HfZrO4 (space group Pc, monoclinic), Si-on-Hf substitution next to a Ta-on-Hf substitution, polar orthorhombic phase, Hf and Zr in alternate (001) planes, charge +1, atom: Si with 4 O at 1.65 to 1.70 Å, part of the defect / HSE06 ΔSCF on r2SCAN geometries (remark: such values missed their lab check; the frozen core may make Si's shifts 10 to 20% too large) / Si 2p XPS chemical shift vs. Si on the Hf site (q = 0): -0.05 eV
single N2 molecule + free-standing graphene with a 6-atom, single-hexagon pore / r2SCAN+rVV10 (remark: r2SCAN+rVV10 missed its lab check on the few such cases measured; one such state, which may not be the lowest) / ΔE_chem vs free gas: -3.31 eV
FeF3(01-12) at its fivefold site, reaction Fe* + 3 F* + 2 Hhfac(g) → Fe vacancy + FeF(hfac)2(g) + 2 HF(g) at a top Fe atom (originally bonded to 5 F), 1.33 nm² cell / rev-vdW-DF2//r2SCAN+rVV10 (remark: r2SCAN+rVV10 missed its lab check on which materials etch) / overall reaction energy, normalised to the number of atoms removed: 2.91 eV
bare Pt(111), reacted HBr (split into Br (on Pt) and H (on Pt)), coverage 0.94 per nm² / r2SCAN on r2SCAN+rVV10 geometries (remark: other products may be lower) / WF after adsorption: 5.47 eV
interstitial H in amorphous InGaZnO4 of low density (4.75 g/cm³), mean over sites / DD-PBE0 + transition-state theory with r2SCAN prefactors (remark: a learned potential made the glass; not checked against measurements; in r2SCAN it would probably ionise first at some sites; a larger cell would probably lower r2SCAN's barrier at some sites) / log10(rate/s⁻¹) at T = 100 °C, hydroxyl formation from H bound to metal, lowest-barrier hop, defect charge -1: -2.8 / log10(rate/s⁻¹) at T = 250 °C, hydroxyl formation from H bound to metal, lowest-barrier hop, defect charge -1: 1.8
wurtzite BeO, Ag interstitial, lowest-energy state along the hop path / GGA-PBEsol (remark: a rival form or path lies close; the supercell may bias an open shell's anisotropy; not checked against measurements) / minimum principal component of the elastic dipole tensor for q = 0 (positive = expansive): 29.3 eV / P_2 (q = 0), elastic dipole tensor eigenvalue with P_1 ≤ P_2 ≤ P_3 (positive for expansion): 29.5 eV / maximum eigenvalue of the elastic dipole tensor P_ij for q = 0 (positive = expansive): 39.3 eV
reaction Si(SiH3)3-SiH3 + OH⁻ (Si-Si cleavage, aqueous, Si cluster model), 3 additional explicit water molecules, 1 M etchant, associative mechanism / ωB97M-V/SMD//B3LYP-D4 (remark: this method missed its lab check; the change with temperature is unreliable) / largest free energy barrier at 80 °C measured from the reactants or any preceding minimum: 67.3 kJ mol⁻¹ / log10 of the Eyring rate constant per bond (s⁻¹) at 80 °C and 1 M etchant: 2.9
α-cristobalite SiO2(101) with 4.9 single silanols per nm², band of the Si-O stretch of O bonded to Si and Sn (mixed with the Sn-O stretch of O bonded to Si and Sn; one mode per cell) at the reacting site after the step Sn-O-H* + HfCl4 → Sn-O-HfCl3* + HCl (earlier: SnCl4 binds at O-H and loses Cl as HCl, then H2O replaces the grafted group's Cl with OH, releasing HCl (three times)), 1.6 nm² cell / r2SCAN+rVV10 (remark: not checked against measurements; the product may have lower forms) / surface-normal component of the infrared intensity per cell: 280 km/mol
BiSbTe3 (space group P2/m, monoclinic), Ag interstitial, ordered alloy / DD-RSH-CAM / nearest-neighbour Ag–Te distance, charge state +1: 2.97 Å
N dangling bond bonded to three Ga in the HfO2/GaN(0001) interfacial region, 1.2 Å into the GaN from interface 2, the N face, (000-1), of GaN against HfO2, total charge 0, reaction: N-H → bare N + H on a nearby anion / HISS + transition-state theory with a kT/h prefactor (remark: one path at one site in one model; not checked against measurements) / base-10 logarithm of the zero-point-corrected forward rate in s⁻¹ at 125 °C: -13.9 / base-10 logarithm of the zero-point-corrected forward rate in s⁻¹ at 400 °C: -2.7 / base-10 logarithm of the reverse rate constant (s⁻¹) including zero-point energy at 125 °C: 6.8 / base-10 logarithm of the reverse rate constant (s⁻¹) including zero-point energy at 400 °C: 9.5
heavily Sn-doped GaN (P6₃mc) at a doping level of 6.1×10²⁰ cm⁻³ (1.39% of N replaced), periodic charge-neutral doping, pristine r2SCAN lattice constants, SOC not included / TASK on r2SCAN geometries (remark: not checked against measurements) / unfolded valence-band group velocity relative to the undoped host at the one-hole-per-dopant Fermi level: 0.97 / spectral weight remaining in the unfolded VB where the Fermi level would lie for one hole per dopant: 72 % / share of the band on Sn in the valence band at the level that one hole per dopant would reach: 0.2 % / share of the band on the replaced atom before doping, valence band, at the level that one hole per dopant would reach: 1.1 %
In-Zn-O in the amorphous phase (In:Zn at. ratio 1:3), O atom (bonded to 4 Zn; 3.56 Å from the defect) at interstitial H (charge +1; as a hydroxyl; nearest metals Zn at 2.3 Å, Zn at 2.4 Å, Zn at 2.5 Å, Zn at 2.8 Å and In at 3.3 Å) / r²SCAN (remark: not checked against measurements; a learned potential made the glass; includes a lasting rearrangement of the glass; without the cell's charged background, about 0.2 eV higher per unit of positive charge; with the core hole its sign may differ) / initial-state O 1s core-level binding energy shift relative to the O average in the defect-free film: 0.09 eV / initial-state O 1s core-level binding energy shift relative to the same atom in the defect-free structure: 0.12 eV
NbN (space group P-6m2, hexagonal), K diffusion by exchange with a vacancy, substituting for Nb, as a complex with a vacant Nb site / r²SCAN (remark: not checked against measurements; a structure wasn't relaxed in its final electronic state; activation energies built on it missed their lab check) / in-plane migration barrier, (001) plane: 3.07 eV / upper-bound activation energy for migration in three dimensions: 3.46 eV / E_saddle,max (solute hops) − E_min (solute–vacancy pair): 0.33 eV
H/Al3Ta(110) (adatom, Al-terminated surface, preadsorbed N(CH3)2 at 3.6 nm⁻²), supercell area of 1.4 nm² / rev-vdW-DF2 (remark: this method missed its lab check on clean surfaces) / E_f [reference species: H2(g)]: -0.32 eV / coverage-induced change in adsorption energy from the clean surface (positive if weaker): -0.38 eV
isolated Pt adatom on Ru(0001) under 1.5% biaxial tensile strain / r2SCAN+rVV10 (remark: not checked against measurements) / ΔE_hop, easy direction: 0.375 eV
clean C54-TiSi2(001) slab, surface Ti atom (bonded to 7 Si, and to O of the adsorbate; 0.1 Å above the adsorbate-free surface's top heavy atom) beside intact adsorbed SiMe3(OMe), adsorption density 0.64 nm⁻² / r2SCAN ΔSCF on r2SCAN+rVV10 geometries (remark: its lab check passed, but had no case like this; the thin slab distorts; the surface is metastable, as it has a lower form; at best metastable, as a reacted form is lower; a bond of the surface opens) / binding energy offset of the titanium 2p3/2 photoemission peak from the substrate's own peak: 0.74 eV / initial-state contribution to the substrate-referenced titanium 2p3/2 binding-energy shift: 1.13 eV / Ti 2p3/2 core-level shift from the substrate line (final-state part only): -0.39 eV